{"compound": "KPbSb", "space_group": "#129", "method": "LDA", "remark": "without LO-TO splitting", "top zone-centre optical mode [cm^-1]": 115}
{"compound": "HgZnSe2", "space_group": "#26", "method": "PBEsol", "frequency of the lowest Γ-point optical mode (negative values denote imaginary frequencies) [cm^-1]": 22.82}
{"compound": "AgCuAl2", "space_group": "#8", "method": "optB86b-vdW", "theoretical bandgap [eV]": 0.0}
{"compound": "CuTi2As3", "space_group": "#115", "method": "HSE06", "enthalpy of formation [eV atom⁻¹]": -0.6}